DFT results

| Crystal | System | Functional | Remark | O K-edge absorption threshold (taken at a cross-section of 0.25 Mb) [eV] | Centroid energy of the O K-edge absorption spectrum between 528 and 548 eV [eV] | O K-edge XANES peak energy (peak 1 of 2) [eV] | E_peak (O K-edge XAS, 2nd of 2 peaks) [eV] |
|---|---|---|---|---|---|---|---|
| amorphous InGaZnO4 of low density (5.53 g/cm³) | O atom (neighbours Ga at 1.84 Å (which has 3 O), Zn at 1.94 Å (4 O), Zn at 1.95 Å (4 O), Zn at 2.36 Å (5 O); 3.33 Å from the defect) at an O vacancy (charge 0; the missing O was bonded to 2 Ga and 3 Zn; nearest metals Zn at 1.7 Å, Ga at 1.7 Å, Ga at 2.3 Å, Zn at 2.4 Å and Zn at 2.5 Å), 1 eV broadening, energy scale calibrated to ZnO's measured peak | r2SCAN with a full core hole | such values missed their lab check; a learned potential made the glass | 531.89 | 538.89 | 535.2 | 538.8 |